Calculated properties

hexagonal lanthanum(III) oxide, La-site Sb (SbLa), total magnetization (μB): 1 for q = -1, 0 for q = -2, metastable minimum for q = -1
functional: HISS
remark: one charge is never the lowest (negative U); such values missed their lab check
vertical luminescence energy for conduction-band electron capture, initial defect charge -1: 0.96 eV
vertical optical transition energy for electron ionization at q = -2: 3.16 eV

the reaction SiH3N(CH3)2* → N(CH3)2* + SiH3* on Si-terminated MnP-type RhSi(011) (axes b < a < c) precovered with 10.1 F per nm², 1.58 nm² cell
functional: harmonic transition-state theory on RPBE//rev-vdW-DF2
remark: the surface itself rearranges; the layer rearranges into a lower form than its reference; it may split as it lands; the layer has a lower arrangement that the search missed; the barrier may be far too high, as the path may not begin at the reactant's lowest pose; counts from the reactant's rearranged layer; the top may be too high, as its layer is in a higher form than the reactant's; may include a further rebuilding of the surface; only an estimate, as no saddle converged; may be too fast, as any rise to the separated fragments isn't counted; further bonds break past the saddle
log10 k_f(200 °C) in s⁻¹: 5.1
log10 k_f(300 °C) in s⁻¹: 6.2
log10 k_f(400 °C) in s⁻¹: 7.0

nickel cluster containing 6 atoms, supported on iridium(111), before reaction with the surface
functional: RPBE
remark: the same calculation in r2SCAN+rVV10 missed its lab check; the program warned about an electronic state
flat-lying to heaped or upright conversion energy: 0.80 eV

O vacancy in the interfacial region of orthorhombic HfO2(100) on amorphous SiO2, 5.8 Å into the orthorhombic HfO2 from interface 1, total charge 0, reaction: among the atoms of the O vacancy + H2, a step that breaks Hf-H and forms Hf-H and Hf-H
functional: r²SCAN
remark: one path at one site in one model; a more direct path may be much lower; the start was held apart, and is no minimum; a doubtful saddle; no saddle lies above both ends; only H's modes are counted; not checked against measurements
ZPE correction to E_a,fwd with ordinary hydrogen (protium): 0.000 eV
zero-point correction to the forward migration or reaction barrier for ²H: 0.000 eV
zero-point energy correction to the reverse barrier for hydrogen: -0.027 eV
ΔE_ZPE,rev (D): -0.019 eV
ΔZPE of reaction for H: 0.027 eV
ZPE correction to ΔE_rxn with D in place of H: 0.019 eV

gaseous Cu(OH)(iPr-amd), name: (N,N'-diisopropylacetamidinato)(hydroxo)copper
functional: G0W0@ωB97X-D3(BJ)//ωB97X-D3(BJ)
remark: not checked against measurements
electron binding energy of occupied level 55, numbered downward from the highest with degenerate levels taken together: 29.2 eV

gaseous SnCl4(OH2), name: aquatetrachlorotin
functional: G0W0@ωB97X-D3(BJ)//ωB97X-D3(BJ)
electron binding energy of occupied level 1, numbered downward from the highest with degenerate levels taken together: 11.6 eV

a shorted capacitor of polar (Pca21) Hf0.5Zr0.5O2 (001) between RuAl(110) electrodes, 8 cation planes thick, ordered alloy, CsCl-type RuAl strained to fit the film, abrupt single-domain model, polarization counted from cubic fluorite, with 1/2 O removed and 1/2 F added for each outermost cation at its top interface, polarized away from the top interface
functional: r2SCAN+rVV10
remark: not checked against measurements
out-of-plane polarization at the film center normalized to the bulk value: 103 %

the reaction Pt(CH3)3(Cp)* → Pt(cyclo[CCHCHCHCH])(CH3)3* + H* on Si-terminated PtSi(011) (axes b < a < c) precovered with 5.7 I per nm², 1.58 nm² cell
functional: r2SCAN+rVV10//rev-vdW-DF2
remark: the same calculation in rev-vdW-DF2 missed its lab check on clean surfaces' barriers; the layer rearranges into a higher form than its reference, and a lower one may exist
E_TS − E(gas-phase reactant): 1.45 eV

wurtzite InN (P63mc), Hf on In's site, charge +1, no free-carrier scattering, 1e20 defects/cm³
functional: PBEsol (partly with r2SCAN force constants) + T-matrix and Boltzmann transport
remark: the same calculation in r2SCAN missed its lab check on dopants that give free carriers; the defect's scattering is probably a little low; the host's gap nearly or wholly closes in this functional
mean inverse phonon lifetime at 0.5 THz from defect-induced force-constant changes alone: 0.0045 ns⁻¹
mean inverse phonon lifetime at 1 THz from defect-induced force-constant changes alone: 0.074 ns⁻¹
mean inverse phonon lifetime at 1.5 THz from defect-induced force-constant changes alone: 0.41 ns⁻¹
mean inverse phonon lifetime at 2 THz from defect-induced force-constant changes alone: 1.4 ns⁻¹
mean inverse phonon lifetime at 3 THz from defect-induced force-constant changes alone: 10 ns⁻¹
mean inverse phonon lifetime at 4 THz from defect-induced force-constant changes alone: 28 ns⁻¹

the reaction HCOOH* → COOH* + H* on Ru(0001) precovered with 2.5 acac per nm², 1.59 nm² cell, acac: acetylacetonate
functional: harmonic transition-state theory on r2SCAN+rVV10//rev-vdW-DF2
remark: the same calculation in rev-vdW-DF2 missed its lab check on clean surfaces' barriers; any barrier to entering the layer is left out; the saddle is mainly another motion than the bond's breaking
log₁₀ of the reaction probability per gas-surface collision at 300 °C, without blocking by the layer: 0.0

the gas-phase protolysis SiCl(CH3)3 + HBr → SiBr(CH3)3 + HCl
functional: PW6B95-D3(BJ)//ωB97X-D3(BJ)
remark: the same calculation in ωB97M-V missed its lab check on activation energies
enthalpy of the singlet transition state relative to the separated reactants at 298 K: 139.1 kJ mol⁻¹

(Sc, P) co-doped monoclinic HfO2 (P21/c) with 6.25% Sc and 6.25% P on the cation sites, zero external stress, random alloy modelled by one Hf28Sc2P2O64 SQS
functional: r2SCAN+rVV10
effective coordination number around Sc: 5.6
mean interatomic distance from Sc to its bonded neighbors: 2.098 angstrom
effective coordination number around Hf: 6.5
mean interatomic distance from Hf to its bonded neighbors: 2.116 angstrom
effective coordination number around P: 4.0
mean interatomic distance from P to its bonded neighbors: 1.555 angstrom

Hf (P63/mmc), Ir migration by the vacancy mechanism, on Hf's site, paired with a vacancy of Hf
functional: optB86b-vdW on r2SCAN geometries
remark: not checked against measurements
migration barrier within the (001) plane: 0.93 eV
upper bound on the barrier to 3D long-range migration, E_m: 1.00 eV
highest transition-state energy among the impurity hops, referenced to the ground-state impurity–vacancy complex: 0.93 eV
solute–vacancy binding energy (positive = attractive): 0.17 eV

rhombohedral IGZO (R3m, rhombohedral), Ga-site Gd (GdGa), ordered model, charge q = 0, n_def = 1×10²⁰ cm⁻³
functional: HSE06 (partly with r2SCAN force constants) + T-matrix and Boltzmann transport
remark: the same calculation in r2SCAN missed its lab check; the real, disordered material conducts heat much less well
mean inverse phonon lifetime at 0.5 THz from defect-induced force-constant changes alone: 0.0044 ns⁻¹
mean inverse phonon lifetime at 1 THz from defect-induced force-constant changes alone: 0.075 ns⁻¹
mean inverse phonon lifetime at 1.5 THz from defect-induced force-constant changes alone: 0.47 ns⁻¹
mean inverse phonon lifetime at 2 THz from defect-induced force-constant changes alone: 3.4 ns⁻¹
mean inverse phonon lifetime at 3 THz from defect-induced force-constant changes alone: 37 ns⁻¹
mean inverse phonon lifetime at 4 THz from defect-induced force-constant changes alone: 36 ns⁻¹

an O vacancy near the interface of amorphous SiO2 on β-Ga2O3(010), 5.3 Å into the β-Ga2O3 from interface 1, at a site bonded to 3 Ga
functional: HSE
remark: one site in one model; shallow levels aren't counted
favoured charge state q at E_F = E_VBM of β-Ga2O3: 2 e
most stable charge state q with Fermi level at the conduction-band minimum of β-Ga2O3: 0.00 e

bare Al(111), C atom (in CO; bonded to O, and to Al of the surface) of the adsorbed product of the step Co(C5H5)(CO)* → Co(C5H5)* + CO* (earlier: CoCp(CO)2 dissociates at its bond to CO), coverage 0.91 per nm²
functional: RPBE ΔSCF on r2SCAN+rVV10 geometries
remark: not checked against measurements; the product may have lower forms
C 1s binding energy shift vs. C bound to O and Co in gaseous CpCo(CO)2 (adsorbate-free surface's work function added): -3.03 eV

hydroxylated m-ZrO2(001) at a bridging OH coverage of 7.5 nm⁻², N atom (in C8H26HfN4; bonded to H, 2 C and Hf; donating an H bond to O) of reacted Hf(NMe2)4 (turned into C8H26HfN4 (with H2 from the slab, on O)), adsorbed at a surface density of 0.93 × 10¹⁴ per cm²
functional: r2SCAN ΔSCF on r2SCAN+rVV10 geometries
remark: not checked against measurements; other products may be lower
ΔE_B(N 1s) vs. N bonded to 2 C and 1 Hf in Hf(NMe2)4(g): 1.58 eV
initial-state N 1s binding energy shift (vs. N bound to 2 C and Hf in gaseous TDMAH): 2.15 eV
final-state contribution to the N 1s binding energy shift relative to N bonded to 2 C and Hf in gas-phase Hf(NMe2)4: -0.57 eV

loss of one Br atom from adsorbed MoBr4 to the Mo(110) surface, leaving MoBr3* and Br*, at a NH precoverage of 10.7 per nm², surface cell area 1.12 nm²
functional: r2SCAN+rVV10//rev-vdW-DF2
remark: the same calculation in rev-vdW-DF2 missed its lab check on clean surfaces' barriers; an adsorbed state may be short-lived; the top lies below the separated reactants or products
forward barrier E_a,fwd, referenced to the adsorbed reactant: -0.01 eV

hydrogen interstitial defect in a-In-Ge-O, In/Ge = 5/1, mean over samples, E_F = E_c, versus ½H2
functional: HSE06 (relaxed in HSE06)
remark: a learned potential made the glass; the activation energy is too high, to judge by measurements on In-Ga-Zn oxides
formation plus migration energy for long-range diffusion, from the lowest-energy site, charge state +1: -0.19 eV

near-interfacial As-centered dangling bond (back-bond atoms: 2 Ga) in Al2O3-covered, As-terminated GaAs(001), 0.7 Å into the GaAs from interface 1, the upper As-terminated (001) face of GaAs against Al2O3, total charge +1, reaction: As-H → bare As + H in a nearby bond
functional: r2SCAN + transition-state theory with a kT/h prefactor
remark: one path at one site in one model; a route with other bond changes is lower; the bonds that change differ from those named; not checked against measurements
decadic logarithm of the forward rate constant in 1/s, corrected for zero-point energy, at 125 °C: -4.4
decadic logarithm of the forward rate constant in 1/s, corrected for zero-point energy, at 400 °C: 2.9
base-10 logarithm of the reverse rate constant (s⁻¹) including zero-point energy at 125 °C: 6.2
base-10 logarithm of the reverse rate constant (s⁻¹) including zero-point energy at 400 °C: 9.2

reaction Ti(N(CH3)2)2Cl2* → Ti(CH3NCH2)(N(CH3)2)Cl2* + H* on Al-terminated Al3Ti(110) precovered with 8.6 Cl per nm², surface cell area 1.4 nm²
functional: rev-vdW-DF2
remark: this method missed its lab check on clean surfaces' barriers; the surface itself rearranges; may include a further rebuilding of the surface; the layer is metastable
forward barrier E_a,fwd, referenced to the adsorbed reactant: 1.32 eV
E_TS − E(gas-phase reactant): 0.68 eV

hexagonal gallium(III) nitride, Ga-site Fe paired with Ga-site Li (FeGa–LiGa), charge -1, spin 3, about Cs symmetry, nucleus: N with 1 Fe at 1.88 Å, 2 Ga at 1.90 Å and 1 Li at 2.00 Å, 1.88 Å from the atom with the most spin
functional: HSE
remark: a state with opposed spins is lower; not HSE06's ground state
p-orbital spin population in the atom's PAW sphere: 0.177 electrons

triclinic ordered GeSe0.25S0.75 (P-1, triclinic), Se-site P (PSe), ordered compound, μ_i set to the pure elements
functional: r2SCAN+rVV10 with HSE06 band edges
remark: not checked against measurements
ΔH_f (E_F = E_VBM + E_g/2): 0.80 eV
most stable charge state with the Fermi level at midgap: -1 e

gaseous Nb(NMe2)2, name: bis(dimethylamido)niobium
functional: G0W0@ωB97X-D3(BJ)//ωB97X-D3(BJ)
remark: not checked against measurements
electron binding energy of occupied level 1, numbered downward from the highest with degenerate levels taken together: 6.0 eV
electron binding energy of occupied level 2, numbered downward from the highest with degenerate levels taken together: 6.3 eV
electron binding energy of occupied level 3, numbered downward from the highest with degenerate levels taken together: 6.4 eV
electron binding energy of occupied level 4, numbered downward from the highest with degenerate levels taken together: 8.2 eV
electron binding energy of occupied level 5, numbered downward from the highest with degenerate levels taken together: 8.7 eV
electron binding energy of occupied level 6, numbered downward from the highest with degenerate levels taken together: 10.9 eV

sinoite (disilicon dinitride oxide), Si-site Al paired with Si-site B (AlSi–BSi), charge +1, spin 3/2, about C1 symmetry, nucleus: O with 2 Si at 1.60 to 1.64 Å, 4.62 Å from the atom with the most spin
functional: PBEsol on HSE06 geometries
¹⁷O isotropic hyperfine coupling constant: -2.69 MHz
¹⁷O anisotropic hfi parameter (A∥ − a)/2: -1.99 MHz
eQV_zz/h at the ¹⁷O nucleus: -4.51 MHz
site spin magnetisation (Voronoi-cell integration): 0.034 electrons

SiCl2N(CH3)2(a) → SiClN(CH3)2(a) + Cl(a) on Ti5Si3(0001)-Si/Ti
functional: harmonic transition-state theory on r2SCAN+rVV10//rev-vdW-DF2
remark: the same calculation in rev-vdW-DF2 missed its lab check on barriers; run without spin, with rev-vdW-DF2's change with spin added; the program warned about an electronic state; the barrier may be too low, as DFT didn't follow the whole path
log10 k_f(200 °C) in s⁻¹: 2.7
log10 k_f(300 °C) in s⁻¹: 4.5
log10 k_f(400 °C) in s⁻¹: 5.8
log10 of the reverse rate coefficient in s⁻¹ per surface site at 300 °C, for unit coverages of the reacting species: -6.9

amorphous oxide of Ga and Zn in the atomic ratio 2:1, Zn atom (neighbours O at 1.87, 1.92, 1.94 and 2.46 Å; nearest metal Ga at 2.82 Å; 2.81 Å from the defect) at interstitial H (charge +1; as a hydroxyl; nearest metals Ga at 2.3 Å, Ga at 2.5 Å, Ga at 2.5 Å, Ga at 2.7 Å and Zn at 2.8 Å)
functional: LAK ΔSCF on r2SCAN geometries
remark: not checked against measurements; a learned potential made the glass; includes a lasting rearrangement of the glass; without the cell's charged background, about 0.2 eV higher per unit of positive charge
core-electron binding energy shift ΔCEBE of Zn 2p from the Zn mean in the defect-free film: 0.62 eV

HfO2 (amorphous, surface OH: 6.7 nm⁻²), band of the O-H stretch of weakly hydrogen-bonded OH bonded to two Hf (one mode per cell) at the reacting site after the step O-H* + SiMe3(NMe2) → O-SiMe3* + HNMe2, cell area 1.2 nm²
functional: GGA-PBEsol
remark: such values missed their lab check in r2SCAN+rVV10; one small patch, and a learned potential made the glass; the product may have lower forms
harmonic frequency ω: 3647 cm⁻¹

wurtzite AlN (P63mc), Zr on Al's site, charge -1, spin 1, about C3v symmetry
functional: HSE
sum of Al atomic spin populations: 0.44 electrons
sum of N atomic spin populations: 0.47 electrons
sum of Zr atomic spin populations: 1.08 electrons

oxygen vacancy (V_O) close to the interface of arsenic-terminated In0.5Ga0.5As(001) with Al2O3, 1.8 Å into the amorphous Al2O3 from interface 1, the upper As-terminated (001) face of In0.5Ga0.5As against Al2O3, total charge 0, reaction: the O vacancy + H2 → 2 H on its cations
functional: HISS + transition-state theory with a kT/h prefactor
remark: one path at one site in one model; an end point may not be fully relaxed; not checked against measurements
base-10 logarithm of the reverse rate constant (s⁻¹) including zero-point energy at 125 °C: -10.8
base-10 logarithm of the reverse rate constant (s⁻¹) including zero-point energy at 400 °C: -0.9

TiAlN2 (I41/amd), Re migration by the interstitial mechanism, an ordered alloy
functional: RPBE on r2SCAN geometries
remark: not checked against measurements
migration energy for three-dimensional diffusion: 1.65 eV
dissolution energy of Re at the rate-limiting saddle point (reference: bulk rhenium): 11.97 eV

bare (100) surface of TiN, ordered monolayer of the carboxylic acid C7HF5O2 (R-COOH → RCOO* + ½ H2, R = pentafluorophenyl), coverage 3.2 molecules nm⁻², 2 per surface cell
functional: BEEF-vdW on rev-vdW-DF2 geometries
remark: not checked against measurements
monolayer formation energy per molecule from the uncoated substrate and the vapor (negative values favorable): -2.42 eV
surface work function prior to functionalisation: 3.14 eV